First-principles data

According to DFT (r2SCAN), ScHf<sub>2</sub>Co<sub>3</sub> (space group P-3m1) has a mean Bader charge on scandium atoms of 1.49 e, a mean Bader charge on hafnium atoms of 1.35 e and a mean Bader charge on cobalt atoms of -1.39 e.
At the DFT (r2SCAN) level, La<sub>3</sub>SbO<sub>7</sub> (space group Cmcm) shows a mean Bader charge on lanthanum atoms of 2.16 e, a mean Bader charge on antimony atoms of 3.04 e and a mean Bader charge on oxygen atoms of -1.36 e.
According to DFT (r2SCAN), Na3Sc3PuS8 (space group R-3m) has a mean Bader charge on sodium atoms of 0.87 e, a mean Bader charge on scandium atoms of 1.89 e, a mean Bader charge on plutonium atoms of 1.93 e and a mean Bader charge on sulfur atoms of -1.27 e.
According to DFT (r2SCAN), Ba4Y3F17 (space group P1) has a mean Bader charge on barium atoms of 1.73 e, a mean Bader charge on yttrium atoms of 2.42 e and a mean Bader charge on fluorine atoms of -0.83 e.
According to DFT (r2SCAN), ScZrRuCu (space group P4mm) has a mean Bader charge on scandium atoms of 1.51 e, a mean Bader charge on zirconium atoms of 1.47 e, a mean Bader charge on ruthenium atoms of -1.71 e and a mean Bader charge on copper atoms of -1.27 e.
At the DFT (r2SCAN) level, Y<sub>3</sub>IrPdAl<sub>2</sub>Sn<sub>2</sub> (space group Amm2) shows a mean Bader charge on yttrium atoms of 1.64 e, a mean Bader charge on iridium atoms of -3.20 e, a mean Bader charge on palladium atoms of -1.05 e, a mean Bader charge on aluminum atoms of 1.35 e and a mean Bader charge on tin atoms of -1.69 e.
According to DFT (r2SCAN), Sc<sub>2</sub>AgAl (space group P4/mmm) has a mean Bader charge on scandium atoms of 1.43 e, a mean Bader charge on silver atoms of -1.44 e and a mean Bader charge on aluminum atoms of -1.42 e.
At the DFT (r2SCAN) level, ScRh<sub>3</sub>B<sub>2</sub> (space group P6/mmm) shows a mean Bader charge on scandium atoms of 1.53 e, a mean Bader charge on rhodium atoms of -0.50 e and a mean Bader charge on boron atoms of -0.02 e.